Calculated properties

Calculations on the aqueous reaction HOOCCOOH + Ti(OH)3(OTi(OH)3) → Ti(OH)3(OC(O)(C(O)(OH))) + Ti(OH)4 (undissociated molecules at 1 mol/L in pure water, no explicit solvent) with PBE0-D3(BJ)/SMD//B3LYP-D4 (remark: checked against only a few measurements) yield a reaction Gibbs energy Δ<sub>r</sub>G at 25 °C of 10.1 kJ/mol.
Calculations on Pd at the Σ5 (001) twist grain boundary in fcc Cu (substituting on the most open Cu site, one solute atom per 0.64 nm²) with DFT-r2SCAN (remark: this method missed its lab check) yield an energy change on moving the solute from a substitutional site in bulk Cu to the segregation site of -0.31 eV.
With r2SCAN+rVV10, we obtain for antipolar orthorhombic (Pbca) Hf<sub>0.5</sub>Zr<sub>0.5</sub>O<sub>2</sub> doped with 12.5 cat.% Ce (clamped to the polar phase's (111) plane at -2% biaxial strain, in its own lowest orientation, one quasi-random Hf14Zr14Ce4O64 cell) an average AIM (Bader) charge of Ce of 2.41 e, an average AIM (Bader) charge of Hf of 2.73 e, an average AIM (Bader) charge of Zr of 2.69 e and an average AIM (Bader) charge of O of -1.33 e.
With r2SCAN with semicore states, we obtain for an O atom (bonded to 2 In and 2 Ga at 1.89 to 2.25 Å) in a-InGaZnO<sub>4</sub> cooled at a rate of 3 × 10¹² K/s (defect-free, quenched sample 6) (remark: such values missed their lab check; a learned potential made the glass) a C_Q (e²qQ/h) of ¹⁷O of -2.41 MHz.
Calculations on the aqueous conversion of [TaOF2(OH)2(H2O)]⁻ (distorted octahedral, singlet) to [TaOF2(OH)2]⁻ (square pyramidal, singlet) (balanced by liquid water) with LC-ωPBE-D3(BJ)/SMD//B3LYP-D4 with no outer waters (remark: not checked against measurements) yield a change in standard Gibbs free energy at 25 °C of 4.4 kJ/mol.
Calculations on a Ga atom (neighbours O at 1.85, 1.85, 1.87 and 1.87 Å; nearest metal Ga at 3.07 Å; 2.13 Å from the defect) at an O vacancy (charge +2; the missing O was bonded to 3 Ga; nearest metals Ga at 1.6 Å, Ga at 2.0 Å, Ga at 2.1 Å, In at 2.9 Å and Ga at 3.6 Å) in amorphous In-Ga oxide (In:Ga = 1:5) with DFT-r2SCAN (remark: such values missed their lab check; a learned potential made the glass) yield a ⁷¹Ga quadrupolar coupling constant C_Q of 24.9 MHz and an EFG asymmetry parameter η of 0.04.
Calculations on the etch step *Hf + *OH + HF(g) + NH3(g) → *Hf-F + H2O(g) + NH3(g) (HF turning OH into H2O, with NH3 as the proton's relay) on hydroxylated monoclinic HfO2(001), with 7.6 bridging OH per nm² (1.06 nm² cell) with RPBE//r2SCAN+rVV10 (remark: not checked against measurements; a barrierless path may exist; a higher saddle may lie on the way; the saddle covers only a later part of the step) yield an energy barrier from the start of the reaction path of 0.18 eV and a TS energy relative to separated reactants of -0.71 eV.
Calculations on an O atom (neighbours Zn at 1.89 Å (which has 4 O), In at 2.06 Å (6 O), In at 2.09 Å (6 O)) in amorphous In-Zn oxide (In:Zn = 1:2) (defect-free, quenched sample 5, 1 eV broadening, energy scale calibrated to ZnO's measured peak) with LAK with a full core hole on r2SCAN geometries (remark: such values missed their lab check; a learned potential made the glass) yield an E<sub>onset</sub> (O K-edge, σ = 0.25 Mb) of 531.36 eV, a center of mass of the O K-edge XAS spectrum between 528 and 548 eV of 538.69 eV, an energy position of peak 1 of 3 in the O K-edge X-ray absorption near-edge structure of 532.9 eV, an energy position of oxygen K-edge XANES peak 2 of 3 of 537.7 eV and an O K-edge absorption peak energy (3rd of 3 peaks) of 545.6 eV.
Calculations on an O atom (neighbours Ga at 1.81 Å (which has 4 O), Zn at 1.92 Å (4 O), Zn at 1.97 Å (4 O); 2.63 Å from the defect) at an O vacancy (charge +2; the missing O was bonded to 2 Ga and 2 Zn; nearest metals Ga at 2.0 Å, Zn at 2.4 Å, Ga at 2.8 Å, Zn at 2.9 Å and Zn at 3.3 Å) in amorphous InGaZnO_x (In/Ga/Zn molar ratio 1/4/1) (1 eV broadening, energy scale calibrated to ZnO's measured peak) with r2SCAN with a full core hole (remark: such values missed their lab check; a learned potential made the glass) yield an O K-edge XANES peak energy (peak 5 of 6) of 542.5 eV and an O K-edge XANES peak energy (peak 6 of 6) of 545.7 eV.
Calculations on a surface Cu atom (bonded to O, and to Cl of the adsorbate; 0.7 Å below the adsorbate-free surface's top heavy atom) beside reacted SiH2Cl2 (split into ClH2Si (on Cu and O) and Cl (on Cu)) on bare Cu<sub>2</sub>O(111) surface (coverage 0.81 per nm²) with r2SCAN ΔSCF on r2SCAN+rVV10 geometries (remark: its lab check passed, but had no case like this; another termination may be more stable; the surface is metastable, as it has a lower form; includes a rearrangement of the slab; its calibration, in a metal, may not carry over; other products may be lower; less sure for a transition metal in a compound) yield an E<sub>B</sub>(Cu 2p3/2) (adsorbate-free surface E<sub>vac</sub> = 0, calibrated to one experimental line) of 937.72 eV.
With TASK, we obtain for a •N≡Si2Ga center near the Si<sub>3</sub>N<sub>4</sub> interface with polar GaN surfaces (1.4 Å into the amorphous Si3N4 from interface 1, the Ga face, (0001), of GaN against Si3N4) (remark: one site in one model; shallow levels aren't counted; the carrier is trapped on other atoms nearby) a preferred charge state in the p-type limit (Fermi level at the GaN VBM) of 0.00 e and a stable charge state at the CBM of GaN of -1 e.
With DFT-PBEsol, we obtain for Ti at a Ni site of the [-111] Σ7 (321) symmetric tilt grain boundary in NiAl with the CsCl structure (one solute atom per 0.92 nm²) (remark: not checked against measurements) a segregation energy at the most stable site, relative to a substitutional site in bulk NiAl (negative = favorable segregation) of -1.13 eV.
With rev-vdW-DF2, we obtain for adsorbed WO<sub>2</sub>F on tetragonal WSi<sub>2</sub>(112) (Si termination, 4.8 O/nm² preadsorbed) (1.24 nm² cell) (remark: the surface itself rearranges) a net atoms-in-molecules (AIM) charge of the adsorbate of -1.58 e, an adsorption-induced work function shift Δφ of 0.31 eV and a highest harmonic vibrational frequency of the adsorbate of 709 cm^-1.
With HSE06-D3(BJ)//r2SCAN+rVV10, we obtain for a neutral Bi atom on Si's site in clean Si(001)-(2×1) capped with a single atomic layer of Sb (2.36 nm² cell) (remark: r2SCAN+rVV10 missed its lab check; includes a rearrangement of the surface; its electronic state is in doubt) an E<sub>seg</sub>(9→2), negative = favourable of -0.53 eV, an E<sub>seg</sub>(9→3), site below a dimer row, negative = favourable of 0.29 eV and an E<sub>seg</sub>(9→4), site below a dimer row, negative = favourable of 0.19 eV.
With r2SCAN with half a core hole, we obtain for an O atom (neighbours Ga at 1.85 Å (which has 4 O), Zn at 1.92 Å (5 O), In at 2.04 Å (5 O); 3.28 Å from the defect) at an O vacancy (charge 0; the missing O was bonded to 1 In, 1 Ga and 2 Zn; nearest metals Ga at 1.6 Å, In at 1.6 Å, Zn at 2.7 Å, Zn at 2.9 Å and Ga at 3.1 Å) in amorphous InGaZnO_x (In/Ga/Zn molar ratio 1/1/2) (1 eV broadening, energy scale calibrated to ZnO's measured peak) (remark: not checked against measurements; a learned potential made the glass) a X-ray absorption cross-section σ at O K-edge peak 1 of 4 of 0.74 Mb, an oxygen K-edge photoabsorption cross section at peak 2 of 4 of 0.99 Mb, an O K-edge XANES peak cross-section (peak 3 of 4) of 0.80 Mb and an O K-edge XAS peak cross-section (peak 4 of 4) of 0.53 Mb.
With DFT-HSE06, we obtain for a Si dangling bond (backed by three C) near the interface of nitrided SiO2 on the polar faces of 4H-SiC (0.7 Å into the 4H-SiC from interface 1, the Si face, (0001), of 4H-SiC against nitrided SiO2, total charge 0, reaction: Si-H + NH3 → Si-NH2 + H2) (remark: one path at one site in one model; an end point may not be fully relaxed; not checked against measurements) a transition-state energy E<sub>TS</sub> referenced to the isolated neutral passivated dangling bond and NH<sub>3</sub>(g) of 1.70 eV and an energy of the final state with respect to the neutral passivated site alone and a free NH<sub>3</sub> molecule of 1.49 eV.
Calculations on a Ga atom (with a share of the trapped electrons; neighbours O at 1.85, 1.95 and 1.98 Å; nearest metal In at 2.66 Å; 2.41 Å from the defect) at interstitial H (charge -1; as a hydroxyl; nearest metals Zn at 2.4 Å, Ga at 2.4 Å, In at 2.6 Å, In at 2.8 Å and Zn at 3.0 Å) in amorphous InGaZnO_x (In/Ga/Zn molar ratio 2/1/3) with r2SCAN ΔSCF (remark: not checked against measurements; a learned potential made the glass; metals trap two of the electrons, and in HSE06 such forms are almost never as stable as charge +1; without the cell's charged background, about 0.2 eV higher per unit of positive charge) yield a Ga 2p XPS binding energy shift vs. the mean over Ga atoms in the defect-free film of -0.31 eV.
With DFT-r2SCAN, we obtain for the N-Y pair (N<sub>O</sub>–Y<sub>Ge</sub>) in α-quartz GeO<sub>2</sub> (in its lowest form at each charge) (remark: not checked against measurements) a defect relaxation volume for q = 0 of 19.9 Å^3.
Calculations on an O atom (in C4H10O2Sb; bonded to C and Sb) of the adsorbed product of the step O-H* + Sb(OEt)3 → O-Sb(OEt)2* + EtOH on (101) face of alpha-cristobalite SiO<sub>2</sub> carrying 4.9 hydroxyls per square nanometre as single silanols (coverage 0.61 per nm²) with r2SCAN ΔSCF on r2SCAN+rVV10 geometries (remark: not checked against measurements; the product may have lower forms; less sure, as electrons probably drifted into a level that the hole pulls down) yield a core-level O 1s binding-energy shift (relative to O bonded to C and Sb in gaseous Sb(OEt)3) of -0.14 eV and a final-state (screening) part of the O 1s shift (relative to O bonded to C and Sb in gaseous Sb(OEt)3) of -0.58 eV.
With PBEsol on HSE06 geometries, we obtain for the S-Te pair (S<sub>Si</sub>–Te<sub>Si</sub>) in diamond cubic Si in No. 227 (charge +1, spin 1/2, about Cs symmetry) (remark: probably depends on the cell's size; sensitive to the k-mesh) a total spin population on the S atoms of 0.03 electrons, a total spin population on the Si atoms of 0.96 electrons and a total spin population on the Te atoms of 0.01 electrons.
With r2SCAN+rVV10//rev-vdW-DF2, we obtain for Si<sub>3</sub>H<sub>8</sub> on Co/Si-terminated CoSi(100) in the presence of preadsorbed PF<sub>3</sub> (4.3 × 10¹⁴ cm⁻²) (1.17 nm² cell) (remark: the same calculation in rev-vdW-DF2 missed its lab check on clean surfaces; the slab's lower magnetic state isn't used) a surface binding energy of the adsorbate, E<sub>b</sub> (negative if bound) of -1.38 eV.
Calculations on an O atom (neighbours Ga at 1.79 Å (which has 4 O), Zn at 2.01 Å (5 O), In at 2.06 Å (5 O)) in amorphous InGaZnO_x (In/Ga/Zn molar ratio 3/2/1) (defect-free, quenched sample 6, 1 eV broadening, energy scale calibrated to ZnO's measured peak) with r2SCAN with a full core hole (remark: such values missed their lab check; a learned potential made the glass) yield an E<sub>onset</sub> (O K-edge, σ = 0.25 Mb) of 531.94 eV, a center of mass of the O K-edge XAS spectrum between 528 and 548 eV of 538.62 eV, an energy position of peak 1 of 4 in the O K-edge X-ray absorption near-edge structure of 534.1 eV, an energy position of oxygen K-edge XANES peak 2 of 4 of 537.1 eV, an O K-edge absorption peak energy (3rd of 4 peaks) of 540.2 eV and an O K-edge XANES peak energy (peak 4 of 4) of 546.1 eV.
With HSE06 ΔSCF on r2SCAN+rVV10 geometries, we obtain for a C atom (bonded to H, 2 C and Mg; one of 2 alike) of intact adsorbed MgCp2 on pristine (101) facet of anatase TiO<sub>2</sub> (coverage 0.86 per nm²) (remark: not checked against measurements; partly dissociated, with a bond stretched by over 18%) a C 1s binding energy minus that of C bonded to H, 2 C and Mg in gaseous MgCp2 of -1.15 eV.
Calculations on a Ti atom (bonded to 1 O at 1.81 Å and 5 N at 2.04 to 2.23 Å; bonded to the added O; in the electrode's outer plane) at interstitial O (1.8 Å into the amorphous Ta2O5 from the electrode's outer plane) in a stack of TiN(001)/amorphous Ta<sub>2</sub>O<sub>5</sub>/TiN(001) with an excess of 5.2 O atoms nm⁻² with DFT-r2SCAN (remark: one small model of the interface; includes a wider rearrangement of the stack; atoms move off their sites) yield a Ti Bader charge (ground state) of 2.06 e.
Calculations on the SiH<sub>2</sub>I<sub>2</sub>* → SiH<sub>2</sub>I* + I* step on Si-terminated C54-TiSi<sub>2</sub>(111) at an I precoverage of 5.9 nm⁻² (1.36 nm² cell) with RPBE//rev-vdW-DF2 (remark: not checked against measurements; the surface itself rearranges; the layer has a lower arrangement that the search missed) yield a Δ<sub>r</sub>E for separately adsorbed species of 0.92 eV.
With DFT-r2SCAN, we obtain for a Ga atom (bonded to 4 O; 3.96 Å from the defect) at interstitial H (charge -1; as H on metal; nearest metals Zn at 1.6 Å, Zn at 2.2 Å, Zn at 2.4 Å, Zn at 2.8 Å and Ga at 2.8 Å) in amorphous oxide of Ga and Zn in the atomic ratio 1:1 (remark: such values missed their lab check; a learned potential made the glass; usually not the lowest form at this charge; includes a lasting rearrangement of the glass; the sign means little, as η is near 1) a ⁷¹Ga quadrupolar coupling constant C_Q of 19.3 MHz and an EFG asymmetry parameter η of 0.96.
With r2SCAN+rVV10, we obtain for an isolated slab with 6 metal-atom layers built from bulk P21/c Hf<sub>0.5</sub>Zr<sub>0.5</sub>O<sub>2</sub> in the (001) orientation (Hf and Zr in alternate planes, 2×1 cell, bare, doped with 2 In for Hf and 1 O vacancy per 53 Å² cell, dopants in the outermost cation layer at the face with the lower vacuum level before doping) (remark: not checked against measurements; the k-mesh can miss a band edge) an E<sub>vac</sub> − E<sub>VBM</sub> at the face with the higher vacuum level before doping of 8.04 eV, a surface ionization energy, face with the lower undoped-film vacuum level of 7.51 eV, an EA on the side with the higher vacuum level before dopant incorporation of 4.79 eV, an electron affinity of the surface that had the lower vacuum level before doping of 4.26 eV and a calculated band gap (counting any surface states) of 3.24 eV.
Calculations on the surface reaction Al(CH<sub>3</sub>)<sub>2</sub>Cl_ad → Al(CH<sub>3</sub>)<sub>2</sub>_ad + Cl_ad on Al-terminated Al<sub>3</sub>Ti(110) in the presence of 6.4 coadsorbed I per nm² (1.4 nm² cell) with rev-vdW-DF2 (remark: this method missed its lab check on clean surfaces' barriers; the layer has a lower arrangement that the search missed; the saddle has no imaginary mode on a rigid slab; the surface itself rearranges; counts from the reactant's rearranged layer; the top may be too high, as its layer is in a higher form than the reactant's; it binds differently on the clean surface; the clean surface's value is doubtful) yield a ΔE<sub>a</sub>,app (covered − clean), with gas-phase reference states of 1.34 eV.
Calculations on the band of the rock of CH3 bonded to Si (mixed with the rock of CH3 bonded to Ru and Si; one mode per cell) at the reacting site after the step SiHMe3 → SiMe3* + H* on Ru(0001) with no preadsorbed species (1.0 nm² cell) with DFT-PBEsol (remark: such values missed their lab check in r2SCAN+rVV10; the product may have lower forms) yield a ν̃_harm of 785 cm^-1.
With G0W0@ωB97X-D3(BJ)//ωB97X-D3(BJ), we obtain for gaseous S(OiPr)2 (name: diisopropoxosulfur) an ionisation energy of occupied level 13, counted from the highest, degenerate levels grouped of 15.8 eV, an ionisation energy of occupied level 14, counted from the highest, degenerate levels grouped of 17.5 eV, an ionisation energy of occupied level 15, counted from the highest, degenerate levels grouped of 19.1 eV and an ionisation energy of occupied level 16, counted from the highest, degenerate levels grouped of 19.8 eV.
With DD-PBE0 on HSE06 geometries, we obtain for Be on Si's site in 4H-SiC in P63mc (4H polytype, charge 0, spin 1, on the hexagonal site of Si, about Cs symmetry, nucleus: Si with 4 C at 1.87 to 1.90 Å, 1.87 Å from the atom with the most spin, mean of 2 alike, the lower in isotropic coupling's size of 2 such) a Voronoi atomic spin population ρ of 0.008 electrons.
Calculations on the reaction NH3* → NH2* + H* on Mo(321) precovered with 2.7 CH2CHCH2 per nm² (1.11 nm² cell) with harmonic transition-state theory on rev-vdW-DF2 (remark: this method missed its lab check on clean surfaces' barriers) yield a log10 of the forward rate constant in s⁻¹ at 200 °C of 7.5, a log10 of the forward rate constant in s⁻¹ at 300 °C of 8.2, a log10 of the forward rate constant in s⁻¹ at 400 °C of 8.8 and a log10 of the reverse reaction rate per site in s⁻¹ at unit coverages and 300 °C of -3.2.